Within DFT-r2SCAN, an additional He atom in a-MoN (in one cell, at the most stable site, with nearby atoms N 2.13, N 2.22, N 2.23, Mo 2.28, N 2.28, Mo 2.68, Mo 2.73, Mo 2.85, Mo 2.88 Å away, without zero-point energy) (remark: not checked against measurements; a learned potential made the glass) is found to have a minimum solution energy per He atom, referenced to gaseous He of 1.11 eV. Within RPBE on rescaled r2SCAN geometries, an extra O atom in amorphous W39Si23N38 (in one cell, at the most stable site, with nearby atoms Si 1.69, Si 1.70, W 2.31 Å away, without zero-point energy) (remark: not checked against measurements; a most stable site has a host atom moved to another place, and a lower one may have been missed; a learned potential made the glass) is found to have an E$_{sol}$ (most stable site, per atom, vs. triplet O$_{2}$ gas) of -2.99 eV. an additional C atom in a-Ru$_{72}$B$_{28}$ (one cell, ground-state site, nearest neighbors Ru at 2.01, 2.02, 2.04, 2.08, 2.09 and 2.28 Å, without ZPE correction) was studied in DFT-r2SCAN (remark: not checked against measurements; a learned potential made the glass), where its solution energy per atom at the lowest-energy site, referenced to diamond equals 0.29 eV. Within RPBE on rescaled r2SCAN geometries, an additional S atom in a-Ti$_{42}$Si$_{8}$N$_{50}$ (in one cell, at the most stable site, with nearby atoms Ti 2.35, Ti 2.40, Ti 2.46, Ti 2.48, Si 2.61 Å away, without zero-point energy) (remark: not checked against measurements; the glass itself settled at a site, which makes this unsure; a most stable site has a host atom moved to another place, and a lower one may have been missed; a learned potential made the glass) is found to have an E$_{sol}$ (most stable site, per atom, vs. triplet S$_{2}$ gas) of -1.97 eV. Within PBEsol on rescaled r2SCAN geometries, an extra N atom in amorphous Ta50C25N25 (mean over cells, without zero-point energy) (remark: not checked against measurements; a most stable site has a host atom moved to another place, and a lower one may have been missed; a cell of the glass isn't fully settled; a learned potential made the glass) is found to have a lowest site solution energy per atom referenced to gaseous N$_{2}$ of -2.07 eV. Within PBEsol on rescaled r2SCAN geometries, an extra B atom in amorphous TaN (mean over cells, without zero-point energy) (remark: not checked against measurements; the glass itself settled at a site, which makes this unsure; a most stable site has a host atom moved to another place, and a lower one may have been missed; a learned potential made the glass) is found to have an E$_{sol}$ per atom at the most stable site, α-rhombohedral B reference of -0.60 eV. an extra S atom in amorphous TiSi (mean over cells, without zero-point energy) was studied in PBEsol on rescaled r2SCAN geometries (remark: not checked against measurements; a site's energy may be too low, if the glass itself settled; a most stable site has a host atom moved to another place, and a lower one may have been missed; a learned potential made the glass), where its E$_{sol}$ (most stable site, per atom, vs. triplet S$_{2}$ gas) equals -2.62 eV. Within PBEsol on rescaled r2SCAN geometries, an extra H atom in amorphous Cu60Zr40 (mean over cells, without zero-point energy) (remark: the same calculation in r2SCAN missed its lab check on diffusion barriers; a learned potential made the glass) is found to have a lowest site solution energy per atom referenced to gaseous H$_{2}$ of -0.97 eV. an extra Cl atom in amorphous Ta50C25N25 (in one cell, at the most stable site, with nearby atoms Ta 2.40, Ta 2.44, C 2.56, Ta 2.63, C 2.75 Å away, without zero-point energy) was studied in DFT-r2SCAN (remark: not checked against measurements; the glass itself settled at a site, which makes this unsure; a most stable site has a host atom moved to another place, and a lower one may have been missed; a learned potential made the glass), where its lowest site solution energy per atom referenced to gaseous Cl$_{2}$ equals -0.85 eV. Within PBEsol on rescaled r2SCAN geometries, an extra Cl atom in amorphous Ta75Si25 (mean over cells, without zero-point energy) (remark: not checked against measurements; a most stable site has a host atom moved to another place, and a lower one may have been missed; the glass itself settled at a site, which makes this unsure; a learned potential made the glass) is found to have a lowest site solution energy per atom referenced to gaseous Cl$_{2}$ of 0.46 eV. an additional He atom in a-Ti$_{37}$Al$_{27}$C$_{36}$ (ensemble average over cells, no zero-point contribution) was studied in RPBE on rescaled r2SCAN geometries (remark: not checked against measurements; a site's energy may be too low, if the glass itself settled; a cell of the glass isn't fully settled; a most stable site has a host atom moved to another place, and a lower one may have been missed; a learned potential made the glass), where its minimum solution energy per He atom, referenced to gaseous He equals 1.54 eV. Within PBEsol on rescaled r2SCAN geometries, an extra F atom in amorphous W4N (in one cell, at the most stable site, with nearby atoms W 2.12, W 2.17, W 2.28 Å away, without zero-point energy) (remark: not checked against measurements; a cell of the glass isn't fully settled; a learned potential made the glass) is found to have a lowest site solution energy per atom referenced to gaseous F$_{2}$ of -2.53 eV. an additional C atom in a-WN (one amorphous cell, energetically most favourable site, W 2.05 Å, W 2.07 Å, W 2.09 Å, W 2.16 Å, W 2.22 Å nearby, zero-point energy excluded) was studied in DFT-r2SCAN (remark: not checked against measurements; a most stable site has a host atom moved to another place, and a lower one may have been missed; a learned potential made the glass), where its solution energy per atom at the lowest-energy site, referenced to diamond equals 0.09 eV. Within PBEsol on rescaled r2SCAN geometries, an additional He atom in a-WSi$_{2}$ (ensemble average over cells, no zero-point contribution) (remark: not checked against measurements; a most stable site has a host atom moved to another place, and a lower one may have been missed; a learned potential made the glass) is found to have a minimum solution energy per He atom, referenced to gaseous He of 1.17 eV. an extra B atom in amorphous Ti35Si22N43 (in one cell, at the most stable site, with nearby atoms N 1.46, Ti 2.08, Ti 2.37, Ti 2.47 Å away, without zero-point energy) was studied in DFT-r2SCAN (remark: not checked against measurements; a most stable site has a host atom moved to another place, and a lower one may have been missed; a learned potential made the glass), where its E$_{sol}$ per atom at the most stable site, α-rhombohedral B reference equals -0.21 eV. an extra O atom in amorphous Ta50Si20N30 (in one cell, at the most stable site, with nearby atoms Ta 2.09, Ta 2.11, Ta 2.15, Ta 2.20 Å away, without zero-point energy) was studied in RPBE on rescaled r2SCAN geometries (remark: not checked against measurements; the glass itself settled at a site, which makes this unsure; a site's energy may be too low, if the glass itself settled; a most stable site has a host atom moved to another place, and a lower one may have been missed; a learned potential made the glass), where its E$_{sol}$ (most stable site, per atom, vs. triplet O$_{2}$ gas) equals -3.11 eV. Within PBEsol on rescaled r2SCAN geometries, an additional F atom in a-Hf$_{41}$Si$_{11}$N$_{48}$ (single periodic cell, energetically preferred site, surrounded by Hf at 2.10 Å, Hf at 2.15 Å, N at 2.67 Å, static energies without ZPE) (remark: not checked against measurements; a learned potential made the glass) is found to have a lowest site solution energy per atom referenced to gaseous F$_{2}$ of -5.42 eV. an additional B atom in a-Ta$_{4}$N$_{5}$ (in one cell, at the most stable site, with nearby atoms N 1.45, N 1.49, N 1.50, Ta 2.61, Ta 2.71, Ta 2.97, Ta 2.99 Å away, without zero-point energy) was studied in RPBE on rescaled r2SCAN geometries (remark: not checked against measurements; a most stable site has a host atom moved to another place, and a lower one may have been missed; a learned potential made the glass), where its E$_{sol}$ per atom at the most stable site, α-rhombohedral B reference equals -0.31 eV. an additional B atom in a-Al$_{60}$Ti$_{40}$ (in one cell, at the most stable site, with nearby atoms Al 2.18, Al 2.23, Ti 2.34, Ti 2.38, Ti 2.41, Al 2.42, Ti 2.42, Al 2.44 Å away, without zero-point energy) was studied in RPBE on rescaled r2SCAN geometries (remark: not checked against measurements; a site's energy may be too low, if the glass itself settled; a most stable site has a host atom moved to another place, and a lower one may have been missed; a learned potential made the glass), where its E$_{sol}$ per atom at the most stable site, α-rhombohedral B reference equals -0.81 eV. Within RPBE on rescaled r2SCAN geometries, an additional O atom in a-Mo$_{36}$Si$_{18}$N$_{46}$ (single periodic cell, energetically preferred site, surrounded by Si at 1.62 Å, Si at 1.64 Å, N at 2.56 Å, static energies without ZPE) (remark: not checked against measurements; a most stable site has a host atom moved to another place, and a lower one may have been missed; a learned potential made the glass) is found to have an E$_{sol}$ (most stable site, per atom, vs. triplet O$_{2}$ gas) of -2.82 eV. an additional He atom in a-Ta$_{4}$N$_{5}$ (in one cell, at the most stable site, with nearby atoms N 2.39, N 2.48, N 2.50, N 2.51, N 2.52, Ta 2.57, Ta 2.93, Ta 2.96, Ta 3.08, Ta 3.24 Å away, without zero-point energy) was studied in DFT-r2SCAN (remark: not checked against measurements; a learned potential made the glass), where its minimum solution energy per He atom, referenced to gaseous He equals 0.65 eV.